{"compound": "gaseous SnF2(NH2)", "system": "name: amidodifluorotin", "method": "G0W0@ωB97X-D3(BJ)//ωB97X-D3(BJ)", "remark": "not checked against measurements", "vertical ionization energy from occupied level 7 (counted from the HOMO, degenerate levels as one) [eV]": 14.7, "vertical ionization energy from occupied level 8 (counted from the HOMO, degenerate levels as one) [eV]": 14.8, "vertical ionization energy from occupied level 9 (counted from the HOMO, degenerate levels as one) [eV]": 15.1, "vertical ionization energy from occupied level 10 (counted from the HOMO, degenerate levels as one) [eV]": 15.2, "vertical ionization energy from occupied level 11 (counted from the HOMO, degenerate levels as one) [eV]": 17.3, "vertical ionization energy from occupied level 12 (counted from the HOMO, degenerate levels as one) [eV]": 17.3}
{"compound": "normal spinel Al2MgO4", "system": "Pb-on-Al substitution (PbAl), Δμ_i = 0 for all elements, relative to the elemental phases", "method": "HSE06", "remark": "not checked against measurements", "formation energy with the Fermi level at midgap [eV]": 8.49, "energetically most favorable charge state, Fermi level halfway between VBM and CBM [e]": 1, "defect formation energy ΔH_D,q (q = +1, E_F = E_V) [eV]": 4.90, "defect formation energy ΔH_D,q (q = -1, E_F = E_V) [eV]": 12.96, "defect formation energy ΔH_D,q (q = -2, E_F = E_V) [eV]": 20.08}
{"compound": "amorphous In-Ga-Zn-O (In:Ga:Zn = 1:4:1)", "system": "O atom (bonded to 1 In and 2 Ga; 1.92 Å from the defect) at an O vacancy with one H 2.5 Å away (charge +1; as H on metal; the missing O was bonded to 3 Ga; the metals nearest to the vacant site are Ga at 1.8 Å, Ga at 2.2 Å, Ga at 2.3 Å, Zn at 2.8 Å and Ga at 3.1 Å)", "method": "HSE06 on r²SCAN geometries", "remark": "such values missed their lab check; a learned potential made the glass", "C_Q (e²qQ/h) of ¹⁷O [MHz]": 5.83}
{"compound": "a single Mo adatom at a B step (with a triangular microfacet) of Ag(111)", "method": "transition-state theory on PBEsol with r²SCAN+rVV10's prefactor", "remark": "the same calculation in r2SCAN+rVV10 missed its lab check on barriers; the adatom is metastable, as it's lower once it enters or rearranges the surface; only a scale, as the barrier is under 3 kT", "on-terrace surface-diffusion hopping rate per path at 25 °C [s⁻¹]": 4.6e+11, "on-terrace surface-diffusion hopping rate per path at 100 °C [s⁻¹]": 5.5e+11, "on-terrace surface-diffusion hopping rate per path at 250 °C [s⁻¹]": 6.7e+11, "on-terrace surface-diffusion hopping rate per path at 400 °C [s⁻¹]": 7.5e+11}